Calculated properties

DFT-HSE06 run on Au3CuNi2Sn6 (space group P-3m1, trigonal), neutral Cu on the Au site (next to 1 Cu, 1 Ni and 6 Sn), 36-atom cell, from the pure elements (remark: doubtful: it includes the strain energy of another functional's geometry) finished: ΔE_f = 0.4 eV
SevenNet-l3i5 (machine-learned potential) run on In2SnTi5 (space group I4/mmm, tetragonal), neutral Sn vacancy, 40-atom cell, from the pure elements finished: ΔE_f = 3.4 eV
SOGGA run on ScZrCu4Ga2 (space group P-6m2), neutral Sc-on-Ga antisite, 32-atom cell, from the pure elements (remark: doubtful: it includes the strain energy of another functional's geometry) finished: ΔE_f = 1.3 eV
optB88-vdW run on S9SeTa2W3 (space group R3m, rhombohedral), neutral W vacancy (site 3 of 3), 45-atom cell, from the pure elements (remark: doubtful: it includes the strain energy of another functional's geometry) finished: ΔE_f = 5.3 eV
r2SCAN+SOC run on WPt9In2 (space group P4/mmm), neutral In vacancy, 24-atom cell, from the pure elements (remark: doubtful: it includes the strain energy of another functional's geometry) finished: ΔE_f = 2.6 eV
DFT-r2SCAN run on HgS2Se2Zn3 (space group P3m1, trigonal), neutral Hg vacancy (next to 4 Se), 48-atom cell, from the pure elements finished: ΔE_f = 1.5 eV
DFT-PBEsol run on CuInO8W2 (space group P2, monoclinic), neutral W self-interstitial, 24-atom cell, from the pure elements (remark: doubtful) finished: ΔE_f = 3.3 eV
DFT-HSE06 run on CuGaHf4 (space group P4/mcc, tetragonal), neutral Hf vacancy, 24-atom cell, from the pure elements (remark: doubtful: it includes the strain energy of another functional's geometry) finished: ΔE_f = 2.6 eV
MACE-MPA-0 (machine-learned potential) run on GeMn4SiV2 (space group P4/mmm, tetragonal), neutral vanadium on the Ge site, 32-atom cell, from the pure elements finished: ΔE_f = -0.1 eV
r2SCAN+D3(BJ) run on AtBaBiSr (space group R3m, rhombohedral), neutral Ba on the Sr site, 28-atom cell, from the pure elements finished: ΔE_f = -0.2 eV
r2SCAN+D3(BJ) run on HfTe4Ti (space group P-3m1, trigonal), neutral Hf vacancy, 36-atom cell, from the pure elements finished: ΔE_f = 5.1 eV
BEEF-vdW run on GaMnPd2 (space group P4/mmm, tetragonal), neutral Mn vacancy, 32-atom cell, from the pure elements (remark: doubtful: it includes the strain energy of another functional's geometry) finished: ΔE_f = 0.1 eV
DFT-HSE06 run on HfN5Ti3V (space group Cm, monoclinic), neutral vanadium on the Ti site (site 3 of 3), 30-atom cell, from the pure elements (remark: doubtful: it includes the strain energy of another functional's geometry) finished: ΔE_f = 1.5 eV
DFT-HSE06 run on As3K2Mo3 (space group P-6m2, hexagonal), neutral H in an interstitial position, 32-atom cell, from the pure elements (remark: doubtful: it includes the strain energy of another functional's geometry) finished: ΔE_f = -0.7 eV
DFT-PBEsol run on BiN2STi4 (space group P-6m2, hexagonal), neutral Ti vacancy (site 2 of 2), 32-atom cell, from the pure elements (remark: doubtful) finished: ΔE_f = 2.0 eV
OFR2 run on InPtZr6 (space group Pm-3, cubic), neutral In vacancy, 32-atom cell, from the pure elements (remark: doubtful: it includes the strain energy of another functional's geometry) finished: ΔE_f = 3.9 eV